Compound; Space group; System; Functional; Remark; Formation energy E_f [eV]
Sr2CuO2Cl2; #139; neutral V_{Sr} center, 35-atom cell, from the pure elements; MACE-MPA-0 (machine-learned potential); -; 6.25
YPdSn intermetallic; #157; neutral Pd_{Y} center, 27-atom cell, from the pure elements; optB88-vdW; doubtful: it includes the strain energy of another functional's geometry; 2.41
InGa5P6 (indium gallium phosphide); #6; neutral Ga_{P} center (site 1 of 6), 24-atom cell, from the pure elements; r2SCAN; -; 2.47
CsY2F7 (cesium yttrium fluoride); #65; neutral V_{F} center (site 2 of 3), 40-atom cell, from the pure elements; LDA; doubtful: it includes the strain energy of another functional's geometry; 6.99
Ga7P2Sb5; #8; neutral Sb_{P} center (site 1 of 2), 42-atom cell, from the pure elements; r2SCAN; -; 0.06
Na2LaTlI6; R3; neutral I vacancy (site 2 of 2), 30-atom cell, from the pure elements; LDA; doubtful: it includes the strain energy of another functional's geometry; 3.80
Heusler ScPd2Pb; -; neutral Pb_{Sc} center, 32-atom cell, from the pure elements; rMS-RPBEl; doubtful: it includes the strain energy of another functional's geometry; 2.50
Sc3RuPd2; P4/mmm; neutral Sc-on-Ru antisite, 24-atom cell, from the pure elements; MS0; doubtful: it includes the strain energy of another functional's geometry; 2.68